DFT results

PBEsol run on CuTaTi (P4/nmm), at 9 GPa finished: volume = 14.4 Å³ per atom
HSE06 run on AlCuW (P3_112) (remark: without LO-TO splitting) finished: top optical phonon = 362 cm⁻¹
r²SCAN run on YZnSbO (R-3m) finished: density of states within about 0.2 eV of the Fermi level = 0.040 states/eV per atom
r²SCAN run on Cu2CdI4 (I-42m) finished: mean electron mass = 0.26 electron masses